Computed values

## Hg4BrCl5I2 [Fmm2]
r2SCAN+D3(BJ) results
formation energy from the elements: -0.7 eV/atom

## WMoRuPt [Pmmm]
optPBE-vdW results
formation energy from the elements: -0.2 eV/atom

## ZrPdNiSi2 (zirconium palladium nickel silicide) [I-4m2]
GGA-PBEsol results
B0: 180 GPa

## ReSTe [P-6m2]
HSE results
density of states N(E) averaged over approximately EF ± 0.2 eV: 0.715 states/eV per atom

## LaZrN2I [P21/m], at a pressure of 2 GPa
SevenNet-0+D3(BJ) (machine-learned potential) results
remark: doubtful: it relaxed to a cell whose proportions differ from the given one's by over 8%; without LO-TO splitting
highest phonon wavenumber at q = 0 (without LO–TO splitting): 652 cm^-1

## Y2AlInO6 (yttrium aluminum indium oxide) [Cm], -1% (100) biaxial strain
PET-MAD-S 1.6 (machine-learned potential) results
elastic strain energy: 2.249 meV per atom
half-trace of the in-plane stress tensor (compression negative): -2.811 GPa

## CdAg2TiS4 (cadmium silver titanium sulfide) [I-4]
OFR2 results
calculated smallest valence-to-conduction band gap at the same k-point: 1.590 eV

## La6Pb3O2 [I4/mmm], on the lattice of La6Sn3O2
GGA-PBEsol results
remark: without LO-TO splitting
highest phonon wavenumber at q = 0 (without LO–TO splitting): 289 cm^-1